formula & symmetry & system & theory & remark & result \\
\hline
As1 Ba1 O6 Sc1 Sr1 & #216 & - & DFT-LDA & - & average volume per atom 12.0 Å³ per atom \\
O1 Rb2 Se2 Zn2 & #12 & +2% [100] uniaxial strain & DFT (PBEsol) & - & softest optical mode frequency at q = 0 (negative if unstable) 67.38 cm-1; orientationally averaged electronic relative permittivity ε$_r$,∞ 4.923; static refractive index n(0) averaged over directions 2.219 \\
Pt2 Rh1 Ta1 & #123 & - & r2SCAN meta-GGA & - & E$_{form}$ -0.72 eV per atom \\
chalcopyrite ZnSnN2 & I-42d & +1% biaxial strain in the (001) plane & HSE06 hybrid DFT & without LO-TO splitting & top zone-centre optical mode 679 cm-1 \\
Al4 As4 Ga1 In1 P2 & #8 & +3% isotropic strain within the (100) plane & PET-MAD-S 1.6+D3(BJ) (machine-learned potential) & - & strain energy 18.98 meV/atom; avg. in-plane stress (+ = tension) 4.333 GPa \\
As2 Ba1 Cu1 & #166 & in the unit cell of BaRhAs$_2$ & r2SCAN meta-GGA & - & in-plane ρλ product 11.05 10⁻¹⁶ Ω m²; ρ × λ parallel to the c axis 25.61 10⁻¹⁶ Ω m² \\
Al2 Au2 S1 Se3 & #5 & - & TASK & - & theoretical direct gap E$_g$,dir 3.292 eV \\
C3 Ge1 Si2 & #156 & - & DFT-LDA & - & theoretical energy gap 1.51 eV \\
rock-salt PbSe & - & -1.2% [111] uniaxial strain & HSE06 hybrid DFT & - & softest optical mode frequency at q = 0 (negative if unstable) 26.84 cm-1 \\
Ta1 Zn2 & #139 & - & DFT (PBEsol) & - & theoretical energy gap 0.00 eV \\
Pb3 Se4 Sn1 & #166 & -2% isotropic strain within the (0001) plane & r2SCAN meta-GGA & - & strain perpendicular to the (0001) plane 2.038 % \\
Hg1 Se1 Te4 Zn4 & #8 & -0.75% isotropic strain within the (001) plane & HSE06 hybrid DFT & - & theoretical direct gap E$_g$,dir 1.327 eV; strain energy 0.693 meV/atom; avg. in-plane stress (+ = tension) -0.518 GPa \\
Ba1 O1 Se1 Zn1 & #156 & - & PET-MAD-S 1.6 (machine-learned potential) & - & single-crystal elastic constant C44 26.99 GPa; Poisson's ratio (Voigt–Reuss–Hill average) 0.317; aggregate compressional wave velocity V$_P$ 4.004 km/s; transverse acoustic velocity v$_T$ in polycrystalline form 2.074 km/s; θ$_D$^el 244.1 K \\
Au1 Cl1 Cs1 I2 Rb3 & #6 & - & r2SCAN meta-GGA & - & orientationally averaged electronic relative permittivity ε$_r$,∞ 2.784; static refractive index n(0) averaged over directions 1.668 \\
Ir1 Mo2 Si3 & #123 & +3% isotropic strain within the (110) plane & HSE03 & - & theoretical energy gap 0.00 eV \\
Ba3 Bi2 Ca3 H3 Sb1 & #155 & at 8 gigapascals & HSE06 hybrid DFT & without LO-TO splitting & top zone-centre optical mode 1167 cm-1 \\
N6 Zn1 & #5 & -0.8% isotropic strain within the (001) plane & MS1 & - & theoretical energy gap 3.93 eV \\
Ba1 Ca2 S3 & #71 & - & DFT-LDA & - & E$_{form}$ -2.37 eV per atom \\
Ag1 Au1 In1 Pd1 & #119 & - & HISS & without LO-TO splitting & top zone-centre optical mode 163 cm-1 \\
In3AlSbAs3 & R3m & - & r2SCAN meta-GGA & - & theoretical density 5.194 g/cm3; mean nearest-neighbour distance 2.599 Å; a 4.333 Å; c-axis lattice parameter 42.35 Å; average distance from the Al site to its 4 nearest neighbors 2.608 Å \\
Mo1 Si2 Zr3 & #65 & - & DFT (PBEsol) & - & softest optical mode frequency at q = 0 (negative if unstable) 128.5 cm-1 \\
Al3 Ni1 Rh1 Ru1 & #99 & - & SevenNet-l3i5 (machine-learned potential) & - & incompressibility 198 GPa \\
Ga2Al3Sb3As2 & Imm2 & - & PET-OMat-S (machine-learned potential) & without LO-TO splitting & top zone-centre optical mode 330 cm-1 \\
F6 Rb1 Tc1 & #225 & +3% isotropic strain within the (110) plane & BEEF-vdW & - & strain energy 1.581 meV/atom; avg. in-plane stress (+ = tension) 0.435 GPa \\